Simulation summary

InGa3Al2As6 [Pmm2] by hybrid DFT (HSE06) -> computed minimum direct band gap 1.409 eV
Li$_{2}$AgBiBr$_{6}$ [R3], +1% biaxial strain in the (0001) plane by DFT (r2SCAN) -> energy relative to the unstrained structure 0.702 meV atom⁻¹, ⟨σ$_{∥}$⟩ (tension positive) 0.403 GPa
GaAl3P2Sb2 [P-4m2], +2% uniaxial strain along [001] by DFT (PBEsol) (remark: doubtful) -> static relative permittivity 13.5
Sc$_{2}$Ni$_{2}$Si [Immm] by PET-OMat-S (machine-learned potential) -> isotropic shear modulus μ (Hill approximation) 44.74 GPa, Hill-averaged Young's modulus 119.2 GPa, Poisson's ratio (Hill) 0.332, longitudinal acoustic velocity (polycrystalline average) 5.933 km s⁻¹, polycrystalline transverse sound velocity 2.979 km s⁻¹, Debye temperature from elastic constants 398.9 K
LiAgSc2S4 [I-4] by hybrid DFT (HSE06) -> computed minimum direct band gap 3.549 eV
Ir$_{2}$Co$_{5}$NiGe$_{4}$ [Fmm2] by hybrid DFT (HSE06) (remark: doubtful: the cell isn't fully relaxed) -> computed electronic band gap 0.00 eV
ZnN6 [C2] by hybrid DFT (HSE06) -> computed minimum direct band gap 5.034 eV
Hf2NbTiN4 [Pmm2] by DFT (PBEsol) -> Debye temperature from elastic constants 589.3 K